HgS3Sn (P21/m) by r²SCAN => crystallographic density D_x 5.66 g/cm^3, formation energy with respect to competing phases 41 meV per atom, cohesive energy per atom 2.87 eV per atom
HfTiIr (I4mm) by r²SCAN => crystallographic density D_x 13.68 g/cm^3, formation energy with respect to competing phases 127 meV per atom, cohesive energy per atom 6.77 eV per atom, electronic DOS g(E_F) 0.40 per eV per atom